DFT results

ωB97M-V//r2SCAN+rVV10 predicts that the reaction C2H5* + H* → C2H6(g) (recombinative desorption) at two top atoms that face each other across a trough (Ga-C2H5 and N-H) on otherwise clean GaN(10-10) surface (in-plane supercell area 1.32 nm²) (remark: r2SCAN+rVV10 missed its lab check on barriers) has an Ea from the start of the path of 1.69 eV and an Eb,rev referenced to the adsorbed products of 0.88 eV.